compound  space group  functional  remark  energy of mixing from Ca2GeS4 and Sr2GeS4 in the Fddd structure [meV/atom]
CaGe$_2$S$_8$Sr$_3$  C2, monoclinic  DFT (LDA)  doubtful: it includes the strain energy of another functional's geometry  1.711